{"formula": "Sr7Au3", "sg": "P63mc", "xc": "r2SCAN", "plasma energy [eV]": 1.84, "v_F,rms [×10⁵ m/s]": 2.61, "ρ_0λ product [×10⁻¹⁶ Ω m²]": 40.5, "minimum plasma frequency [eV]": 1.82, "maximum plasma frequency [eV]": 1.89, "resistivity × MFP along the best axis [×10⁻¹⁶ Ω m²]": 37.4}
{"formula": "Tm₃Ru", "sg": "Pnma", "xc": "r2SCAN", "elastic stiffness C11 [GPa]": 109, "elastic stiffness C12 [GPa]": 52.5, "elastic stiffness C13 [GPa]": 57.7, "elastic stiffness C22 [GPa]": 109, "elastic stiffness C23 [GPa]": 41.5, "elastic stiffness C33 [GPa]": 108}
{"formula": "La₄AgTe₃", "sg": "P2/c", "xc": "r2SCAN+rVV10", "volume [Å³ per atom]": 33.1}
{"formula": "SrLuCuSe₂S", "sg": "Cmcm", "xc": "r2SCAN shifted to the HSE06 gap", "zero-frequency electronic refractive index": 2.53, "ion-clamped dielectric constant": 6.39, "index of refraction n for 589 nm light": 2.69, "long-wavelength birefringence": 0.058, "birefringence (λ = 589 nm)": 0.067, "direct absorption onset at α = 1 μm⁻¹ [eV]": 2.81}
{"formula": "BaSnI₄", "sg": "C2/m", "xc": "r2SCAN+rVV10", "hole density-of-states effective mass [m0]": 2.1, "effective DOS N_v (T = 300 K) [per cm³]": 7.6e+19, "E(VB) − E(VB−1) [eV]": 0.81}
{"formula": "CaSc₂Se₃", "sg": "Immm", "xc": "r2SCAN", "remark": "metallic, and in good metals electrons carry most of the heat", "K/μ": 1.62, "longitudinal sound velocity [km s⁻¹]": 5.40, "sound velocity v_T (shear mode) [km s⁻¹]": 3.14, "mean sound speed [km s⁻¹]": 3.48, "Debye temperature [K]": 370, "minimum lattice thermal conductivity [W/m-K]": 0.83}
{"formula": "MgAg₅Sn", "sg": "C2/c", "xc": "r2SCAN", "average Mg Bader charge [e]": 1.54, "average Ag Bader charge [e]": -0.35, "average Sn Bader charge [e]": 0.19}
{"formula": "Ti2Pt9Cu", "sg": "P4/mmm", "xc": "r2SCAN", "average Ti Bader charge [e]": 1.70, "average Pt Bader charge [e]": -0.43, "average Cu Bader charge [e]": 0.45}
{"formula": "NiSiSe3", "sg": "C2/m", "xc": "HSE06", "computed energy band gap [eV]": 2.01}
{"formula": "C12H14N2O", "sg": "P21", "xc": "r2SCAN+rVV10 shifted to the HSE06 gap", "refractive index n for 589 nm light polarised at 34° to the c axis": 1.64, "RI at 589 nm (along b)": 1.77, "index of refraction at 589 nm along a principal axis tilted 34° from a": 1.78}
{"formula": "CrAmI6", "sg": "C2/m", "xc": "r2SCAN+U+rVV10", "volume [Å³ per atom]": 40.5}
{"formula": "ScAsTe", "sg": "P4/nmm", "xc": "r2SCAN", "real dielectric function ε_1(633 nm)": 7.9, "Im(ε) at 633 nm": 14}
{"formula": "Ca₂RhO₄", "sg": "Pbam", "xc": "r2SCAN", "formation enthalpy [eV per atom]": -2.27}
{"formula": "MnVF4", "sg": "Cmmm", "xc": "r2SCAN+U", "hole mass parallel to the c-axis [m0]": 4.4}
{"formula": "C₉H₉NO₄", "sg": "P-1", "xc": "HSE06", "computed minimum direct band gap [eV]": 3.57, "computed fundamental gap including spin–orbit effects [eV]": 3.55}
{"formula": "MnSnS₄", "sg": "P2/m", "xc": "r2SCAN+rVV10", "computed direct band gap deformation potential ∂E_g,dir/∂ln V [eV]": 3.10, "relative change in magnetic moment per unit volumetric strain, (dM/M)/(dV/V)": 0.23, "modulus of hydrostatic compression [GPa]": 26.8}
{"formula": "BaZnSn₂", "sg": "Cmcm", "xc": "r2SCAN", "ħω_p (intraband, unscreened) [eV]": 4.01, "unscreened plasma energy (minimum over polarisation directions) [eV]": 2.07, "lowest plasmon frequency [eV]": 11.00, "fraction of incident sunlight absorbed by an opaque specimen [%]": 44, "fraction of daylight transmitted by a 10-nm-thick film [%]": 26, "hyperbolic bandwidth [eV]": 0.00}
{"formula": "NiIrZn", "sg": "I4mm", "xc": "r2SCAN", "plasma energy [eV]": 4.56, "v_F,rms [×10⁵ m/s]": 3.81, "ρ_0λ product [×10⁻¹⁶ Ω m²]": 11.4, "minimum plasma frequency [eV]": 2.12, "maximum plasma frequency [eV]": 5.38, "resistivity × MFP along the best axis [×10⁻¹⁶ Ω m²]": 8.33}
{"formula": "LiBaCeO₃", "sg": "Cmcm", "xc": "HSE06", "computed energy band gap [eV]": 1.90}
{"formula": "barium pentafluoroaluminate", "sg": "C2/c", "xc": "HSE06", "computed energy band gap [eV]": 9.13}
{"formula": "Ba2SrZn3", "sg": "P4/mmm", "xc": "r2SCAN", "shortest Sr–Zn bond length [Å]": 3.38, "shortest Ba–Zn bond length [Å]": 3.51}
{"formula": "NaGaBr₃", "sg": "P2₁/m", "xc": "r2SCAN+rVV10 shifted to the HSE06 gap", "refractive index n for 589 nm light polarised at 40° to the c axis": 1.89, "RI at 589 nm (along b)": 1.89, "index of refraction at 589 nm along a principal axis tilted 39° from a": 1.91}
{"formula": "Hf₃ZrN₂", "sg": "C2/m", "xc": "r2SCAN", "V_zz at the Zr nucleus [×10²¹ V/m²]": 1.08, "Zr quadrupolar asymmetry parameter η_Q": 0.67, "modulus of the zirconium nuclear quadrupole coupling e²Qq/h [MHz]": 4.60, "highest ν_NQR(Zr) [MHz]": 1.29}
{"formula": "Mg4SnGe", "sg": "R-3m", "xc": "r2SCAN", "bulk modulus [GPa]": 50}